[r²SCAN] monoclinic Hf0.5Zr0.5O2 (P21/c) alloyed with Sr and W at 6.25% and 6.25% of the metal sites, respectively, zero external stress, random alloy modelled by one Hf14Zr14Sr2W2O64 SQS (remark: not checked against measurements): energy relative to the polar Pca21 phase = -35.1 meV per formula unit
[harmonic transition-state theory on rev-vdW-DF2] Al(CH3CH(CH2)CH3)Cl* → Al(CH3CH(CH2)CH3)* + Cl* on Al-terminated Ni2Al3(10-11) (remark: this method missed its lab check on barriers): log10 of the forward rate constant in s⁻¹ (200 °C) = 12.0, log10 of the forward rate constant in s⁻¹ (300 °C) = 12.1, log10 of the forward rate constant in s⁻¹ (400 °C) = 12.2, log10 of the backward rate constant in s⁻¹ (300 °C, per site at unit coverages) = 8.2
[HSE06] an O vacancy in amorphous In-Ti oxide (In:Ti = 5:1), mean over 6 sites with 3 In around the O site, Fermi level at the conduction band minimum, against ½O2 (remark: a learned potential made the glass; not checked against measurements; single trapped electrons weren't searched, and may be lower in hybrids; some of its traps are shallow in r2SCAN, and may ionise in a larger cell): formation energy (charge 0) = 2.93 eV
[rev-vdW-DF2] Ru(acac)2(CO)2 adsorbed on Ru(0001) precovered with 5.0 CH3 per nm², 1.59 nm² cell, acac: acetylacetonate (remark: this method missed its lab check on clean surfaces): adsorption energy (negative if bound) = -1.53 eV, change in adsorption energy from the clean surface (positive if weaker) = 1.35 eV